Computed values

Calculations on the aqueous [MgF(H2O)5]⁺ ion (singlet octahedral complex) with ωB97M-V/SMD//B3LYP-D4 with no outer waters yield a Mg charge in Knizia's intrinsic atomic orbital scheme of 1.67 e, a F ligand charge (IAO) of -0.92 e, an average intrinsic atomic orbital (IAO) charge per coordinated water molecule of 0.05 e and an IAO charge on the most positive H of 0.433 e.
With ωB97M-V/SMD//B3LYP-D4 with no outer waters, we obtain for the aqueous [Mg(C2H3O2)(H2O)5]⁺ ion (octahedral, singlet, ligand bound by 1 carboxyl O; ligand, in any protonation state: acetate) a Mg charge in Knizia's intrinsic atomic orbital scheme of 1.65 e, an intrinsic atomic orbital charge on the acetate ligand of -0.81 e, an average intrinsic atomic orbital (IAO) charge per coordinated water molecule of 0.03 e and an IAO charge on the most positive H of 0.434 e.
Calculations on [Mg(H2O)6]²⁺(aq) (singlet octahedral complex) with ωB97M-V/SMD//B3LYP-D4 with no outer waters yield a Mg charge in Knizia's intrinsic atomic orbital scheme of 1.67 e, an average intrinsic atomic orbital (IAO) charge per coordinated water molecule of 0.06 e and an IAO charge on the most positive H of 0.436 e.
With ωB97M-V/SMD//B3LYP-D4 with no outer waters, we obtain for the aqueous [Mg(C5H7O2)(H2O)4]⁺ ion (octahedral, singlet, ligand bound by 2 carbonyl O; ligand, in any protonation state: acetylacetonate) a Mg charge in Knizia's intrinsic atomic orbital scheme of 1.65 e, an intrinsic atomic orbital charge on the acetylacetonate ligand of -0.85 e, an average intrinsic atomic orbital (IAO) charge per coordinated water molecule of 0.05 e and an IAO charge on the most positive H of 0.434 e.